Computed values

| Compound | Symmetry | Case | Functional | Result |
|---|---|---|---|---|
| AlNi3Fe3Sb | Amm2, #38 | (001) in-plane biaxial strain of -0.75% | AM05 | net spin moment 0.79 μB per atom |
| PbGeAs2 | R3m | - | PBE+D3 | density of states within about 0.2 eV of the Fermi energy 0.164 states/eV per atom; Fermi-surface average of v_F 3.575 10⁵ m/s |